Simulation summary

DD-PBE0 on HSE06 geometries run on diamond (carbon), interstitial carbon complexed with a substitutional magnesium dopant, charge -1, spin 1/2, about Cs symmetry, nucleus: C with 4 C at 1.38 to 1.55 Å, 1.38 Å from the atom with the most spin finished: isotropic ¹³C hyperfine coupling a = -23.6 MHz, axial ¹³C hyperfine coupling b (A∥ = a + 2b) = -1.75 MHz, net spin on the atom (in its Voronoi cell) = 0.003 electrons
r2SCAN run on amorphous phase of In-Ga-Zn-O with 1:1:4 cation stoichiometry, O atom (bonded to 1 Ga and 3 Zn; 3.27 Å from the defect) at an O vacancy holding one H (charge -1; as H on metal; the missing O was bonded to 1 Ga and 2 Zn; nearest metals Ga at 1.6 Å, Zn at 1.7 Å, Zn at 2.3 Å, Zn at 3.1 Å and Zn at 3.2 Å) (remark: such values missed their lab check; a learned potential made the glass; metals trap two of the electrons, and in HSE06 such forms are almost never as stable as charge +1) finished: quadrupole coupling C_Q of ¹⁷O = -3.17 MHz, field-gradient asymmetry η = 0.34
r2SCAN on r2SCAN+rVV10 geometries run on Si28B6P4O75 model of BPSG with three B and two P for every 14 Si, reaction B-O + CH3OH → B-OCH3 + H-O of one molecule with one B-O bond, attack on B with 3 O ligands, at one bond of length 1.37 Å selected for a low TS, leaving O attached to 1 B and 1 Si at 125° relative to the bond (remark: the same calculation in r2SCAN+rVV10 missed its lab check on reaction energies; the glass is a bond-switching model) finished: reaction energy (from the free gas and the empty glass, negative if favourable) = 0.11 eV
r2SCAN with semicore states run on amorphous In-Zn-O with In:Zn = 5:1, O atom (bonded to 3 In and 1 Zn at 2.09 to 2.32 Å), quenched structure 5, no defects (remark: such values missed their lab check; a learned potential made the glass) finished: quadrupole coupling C_Q of ¹⁷O = 1.60 MHz
DD-PBE0 on HSE06 geometries run on MgO (magnesium oxide), titanium dopant on a magnesium site complexed with a lithium dopant on a magnesium site, charge 0, spin 1/2, about Cs symmetry, nucleus: Ti with 6 O at 1.97 to 2.13 Å, part of the defect and with the most spin finished: net spin on the atom (in its Voronoi cell) = 0.895 electrons
r2SCAN+rVV10 run on InAs (indium arsenide), nickel interstitial finished: Bader charge of the Ni atom (defect charge +1) = 0.14 e
r2SCAN+rVV10 run on (-111)-oriented monoclinic HfO2 with a hydroxylated surface holding 2.3 terminal OH, 2.3 bridged OH and 2.3 H2O per square nanometre, surface Hf atom (bonded to 6 O, and to N of the adsorbate; 1.9 Å below the adsorbate-free surface's top heavy atom) beside the adsorbed product of the step O-H* + SiH2(NEt2)2 → O-SiH2(NEt2)* + HNEt2, surface coverage 0.76 nm⁻² (remark: the product may have lower forms) finished: shortest bond length Hf-O = 2.05 Å, longest bond length Hf-O = 2.20 Å, bond length Hf-N (to the adsorbate) = 2.78 Å
LDA on r2SCAN+rVV10 geometries run on wurtzite-phase Al0.67Sc0.33N(0001) layer between two molybdenum (110) contacts held at the same potential, 8 cation planes thick, ordered alloy with zigzag chains of the rarer cation, bcc Mo strained to fit the film, abrupt single-domain model, with Ta in place of the metal of the electrode's first plane at its top interface, polarized away from the top interface (remark: not checked against measurements) finished: shift of the top interface's electron barrier from the unmodified interface's = -0.26 eV
r2SCAN run on amorphous phase of In-Ga-Zn-O with 2:1:2 cation stoichiometry, O atom (bonded to 2 In, 1 Ga and 1 Zn; 3.52 Å from the defect) at interstitial H (charge -1; as H on metal; nearest metals Ga at 1.6 Å, Ga at 1.9 Å, Zn at 3.1 Å, In at 3.1 Å and Ga at 3.4 Å) (remark: not checked against measurements; a learned potential made the glass; usually not the lowest form at this charge; includes a lasting rearrangement of the glass; without the cell's charged background, about 0.2 eV higher per unit of positive charge; with the core hole its sign may differ) finished: initial-state O 1s binding-energy shift (relative to its element's mean in the defect-free film) = -0.24 eV, initial-state O 1s binding-energy shift (relative to the same atom without the defect) = 0.18 eV
HSE06 on r2SCAN geometries run on amorphous phase of In-Ga-Zn-O with 3:2:1 cation stoichiometry, O atom (bonded to 2 In and 2 Ga; 2.93 Å from the defect) at interstitial H (charge -1; as H on metal; nearest metals Ga at 1.5 Å, In at 2.3 Å, Ga at 3.4 Å, Ga at 3.7 Å and Zn at 3.8 Å) (remark: such values missed their lab check; a learned potential made the glass; usually not the lowest form at this charge; includes a lasting rearrangement of the glass) finished: quadrupole coupling C_Q of ¹⁷O = 3.10 MHz
HSE06 ΔSCF on r2SCAN geometries run on amorphous phase of In-Ga-Zn-O with 2:3:1 cation stoichiometry, In atom (neighbours O at 2.09, 2.16, 2.18, 2.18, 2.19 and 2.48 Å; nearest metal Ga at 3.12 Å), quenched structure 7, no defects (remark: not checked against measurements; a learned potential made the glass) finished: core-level In 3d binding-energy shift (relative to its element's mean in the defect-free film) = 0.10 eV
r2SCAN+rVV10 on rescaled r2SCAN geometries run on MoSi2 (molybdenum disilicide) (space group I4/mmm, No. 139), interstitial fluorine (F_i) diffusion (remark: not checked against measurements) finished: migration barrier for diffusion in three dimensions (without zero-point energy) = 0.78 eV, migration barrier for diffusion in three dimensions (with zero-point energy from r2SCAN) = 0.77 eV